Simulation summary

| compound | space group | case | theory | result | measured |
|---|---|---|---|---|---|
| BiInO3 | No. 33 | gap: HSE06, wavelength: 589, thickness: 500 | an independent-particle absorption spectrum (r2SCAN, shifted to HSE06's gap) | computed absorption onset relative to the band gap 0.14 eV; refractive index n (λ = 589 nm) 2.34; birefringence at 589 nm 0.074 | - |
| 4H-GaN | P63mc | - | an independent-particle absorption spectrum (r2SCAN, shifted to HSE06's gap) | computed absorption onset relative to the band gap 0.02 eV; birefringence at 589 nm 0.016; refractive index n (λ = 589 nm) 2.30 | GaN (wurtzite, P63mc): refractive index = 2.5 (298 K, near band gap energy) |
| zinc-blende CdTe | - | - | an independent-particle absorption spectrum (r2SCAN, shifted to HSE06+D3's gap) | computed absorption onset relative to the band gap 0.03 eV | - |
| CaSe2Si2 | No. 164 | - | an independent-particle absorption spectrum (r2SCAN, shifted to HSE06's gap) | computed absorption onset relative to the band gap 0.17 eV; birefringence at 589 nm 0.128; refractive index n (λ = 589 nm) 3.07 | - |
| K5Se2Te | No. 87 | - | an independent-particle absorption spectrum (r2SCAN, shifted to HSE06's gap) | computed absorption onset relative to the band gap 1.27 eV; birefringence at 589 nm 2.218 | - |
| Cu2In2TeS3 | C2 | - | an independent-particle absorption spectrum (r2SCAN, shifted to HSE06's gap) | computed absorption onset relative to the band gap 0.04 eV; birefringence at 589 nm 0.090; refractive index n (λ = 589 nm) 3.13 | - |
| Li5Nb5O18W | No. 1 | gap: HSE06, wavelength: 546, thickness: 500 | an independent-particle absorption spectrum (r2SCAN, shifted to HSE06's gap) | computed absorption onset relative to the band gap 0.01 eV; refractive index n (λ = 546 nm) 2.11; birefringence at 546 nm 0.274 | - |
| AuSi2P3 | Cmc21 | gap: own, wavelength: 1310, thickness: 500 | r²SCAN | computed absorption onset relative to the band gap 0.33 eV; computed Kane energy EP of the lowest direct interband transition 0.36 eV; refractive index n (λ = 1310 nm) 3.76; birefringence at 1310 nm 0.151 | - |
| AcGaO6SrTi | No. 216 | gap: own, wavelength: 266, thickness: 500 | an independent-particle absorption spectrum (r2SCAN, shifted to PBE0's gap) | computed absorption onset relative to the band gap 0.09 eV; refractive index n (λ = 266 nm) 2.27; birefringence at 266 nm 0.000 | - |
| Zn3Ge2Te5 | Cm | - | an independent-particle absorption spectrum (r2SCAN, shifted to HSE06's gap) | computed absorption onset relative to the band gap 0.02 eV; birefringence at 589 nm 0.733; refractive index n (λ = 589 nm) 3.95 | - |
| Y3Zr9Pt9Au3Sb16 | R3m | - | an independent-particle absorption spectrum (r2SCAN, shifted to HSE06's gap) | computed absorption onset relative to the band gap 0.33 eV; birefringence at 589 nm 0.458; refractive index n (λ = 589 nm) 4.27 | - |
| pseudobrookite-type O5Ti3 | - | - | r2SCAN+U | computed absorption onset relative to the band gap 0.04 eV; birefringence at 589 nm 0.538; refractive index n (λ = 589 nm) 1.80 | refractive index = 2.32 (anosovite, at 589 nm, greatest principal value) |